First-principles data

1. HfW$_2$MoN$_4$ (Pm, #6): PET-OMat-S (machine-learned potential) formation energy -0.68 eV/atom
2. Zr$_3$Ge$_3$N$_8$ (R3, #146), C$_{N}$ defect (next to 3 Ge), 1 in 16: GGA-PBEsol (remark: doubtful: it includes the strain energy of another functional's geometry) substitution energy 2.27 eV